Computed values

According to RPBE, Cu on the Ni site at the (011) twin boundary in MnP-type NiSi (one segregated atom for every 0.66 nm² of boundary) (remark: not checked against measurements) has a segregation energy at the most stable site, relative to a substitutional site in bulk NiSi (negative = favorable segregation) of -0.27 eV.